First-principles data

Ti2Zr2BiSb (space group Cmcm); HSE06 (remark: doubtful: the cell and its end members may not have kept one structure); excess enthalpy over a mechanical mixture of I4/mmm TiZrBi and I4/mmm TiZrSb: 3.929 meV per atom
Ti4Zr4BiSb3 (space group Amm2, no. 38); HSEsol (remark: doubtful: the cell and its end members may not have kept one structure); excess enthalpy over a mechanical mixture of I4/mmm TiZrBi and I4/mmm TiZrSb: 2.085 meV per atom